Calculated properties

Q: What does SevenNet-l3i5 (machine-learned potential) give for Cd5SSeTe3 (R3m) (R3m order with 7% unlike pairs)?
A: The ΔHf is -0.51 eV per atom.

Task: estimate the SevenNet-l3i5 (machine-learned potential) result for cubic ZrCuF6 (Fm-3m).
Answer: ΔHf -2.88 eV per atom

Task: estimate the TM result for Sn4PbSiN2 (P2/m, monoclinic).
Answer: ΔHf 0.30 eV per atom

Task: estimate the r2SCAN result for HfMnRhCo (F-43m, cubic).
Answer: ΔHf -0.59 eV per atom